tetragonal BaNi4Si4 in I4/m, #87 | DFT (r2SCAN) (remark: metallic, and in good metals electrons carry most of the heat) | B/G: 3.09 | longitudinal elastic wave velocity (vl): 5.33 km/s | transverse sound velocity: 2.53 km/s | Debye sound velocity vD: 2.85 km/s | TD: 343 K | minimum phonon thermal conductivity: 0.94 W/mK
hexagonal ScMgGa in P6_3/mmc, #194 | DFT (r2SCAN) (remark: metallic, and in good metals electrons carry most of the heat) | B/G: 1.40 | longitudinal elastic wave velocity (vl): 5.82 km/s | transverse sound velocity: 3.52 km/s | Debye sound velocity vD: 3.89 km/s | TD: 433 K | minimum phonon thermal conductivity: 1.0 W/mK
tetragonal ZrRu2IrB in P4/mmm, #123 | DFT (r2SCAN) (remark: metallic, and in good metals electrons carry most of the heat) | B/G: 1.62 | longitudinal elastic wave velocity (vl): 6.37 km/s | transverse sound velocity: 3.71 km/s | Debye sound velocity vD: 4.11 km/s | TD: 510 K | minimum phonon thermal conductivity: 1.3 W/mK
trigonal HfTiSnC in P-3m1, #164 | DFT (r2SCAN) (remark: metallic, and in good metals electrons carry most of the heat) | B/G: 1.58 | longitudinal elastic wave velocity (vl): 5.33 km/s | transverse sound velocity: 3.12 km/s | Debye sound velocity vD: 3.46 km/s | TD: 408 K | minimum phonon thermal conductivity: 1.0 W/mK
vysotskite (PdS) in P4_2/m, #84 | DFT (r2SCAN) | B/G: 3.47 | longitudinal elastic wave velocity (vl): 5.10 km/s | transverse sound velocity: 2.33 km/s | Debye sound velocity vD: 2.62 km/s | TD: 301 K | minimum phonon thermal conductivity: 0.81 W/mK
tetragonal Zr2CrPt9 in P4/mmm, #123 | DFT (r2SCAN) (remark: metallic, and in good metals electrons carry most of the heat) | B/G: 2.37 | longitudinal elastic wave velocity (vl): 4.59 km/s | transverse sound velocity: 2.39 km/s | Debye sound velocity vD: 2.67 km/s | TD: 317 K | minimum phonon thermal conductivity: 0.83 W/mK
trigonal CaZrWO6 in P-31c, #163 | DFT (r2SCAN) | B/G: 2.07 | longitudinal elastic wave velocity (vl): 5.66 km/s | transverse sound velocity: 3.07 km/s | Debye sound velocity vD: 3.42 km/s | TD: 428 K | minimum phonon thermal conductivity: 1.2 W/mK
orthorhombic LaIr3Si2 in Imma, #74 | DFT (r2SCAN) (remark: metallic, and in good metals electrons carry most of the heat) | B/G: 1.89 | longitudinal elastic wave velocity (vl): 5.24 km/s | transverse sound velocity: 2.92 km/s | Debye sound velocity vD: 3.25 km/s | TD: 379 K | minimum phonon thermal conductivity: 0.95 W/mK